Simulation summary

1. ZrTiSi2 (P21/m): r2SCAN density of states within about 0.2 eV of the Fermi level 0.271 states/eV per atom
2. NbSb2 (C2/m), (110) surface, 10.0 Å film: PET-OMAD-S (machine-learned potential) surface energy 1.14 J/m2
3. monoclinic InSe, free-standing 2D crystal, 2-layer: r²SCAN+D3(BJ) cleavage energy 0.41 J/m2
4. baddeleyite-type TiO2 (100), 4.7 Å thick layer: PBE (remark: doubtful: it includes the strain energy of another functional's geometry) surface energy 0.90 J/m2; vs observed: TiO2 (rutile, P42/mnm): mean surface energy = 2.2 J/m² (calorimetry)
5. wurtzite AlAs: r²SCAN+D3(BJ)-ATM bulk modulus 78 GPa; vs observed: AlAs (zincblende, F-43m): bulk modulus = 77 GPa
6. beta-cristobalite SiO2 (#122), substitutional aluminum on the silicon site (AlSi), 1-in-8 doping, with +1% equibiaxial strain parallel to (001): PBEsol+D3 substitution energy 2.49 eV
7. tetragonal ZrO2 (100), 9.1 Å thick layer: PBE electron affinity 2.16 eV; vs observed: ZrO2 (phase not stated): electron affinity = 2.5 eV
8. titanium cobalt indium nitride Ti5CoIn2N2 (#139): PBEsol (remark: not the ground state) lattice constant a 5.858 Å, lattice constant c 7.997 Å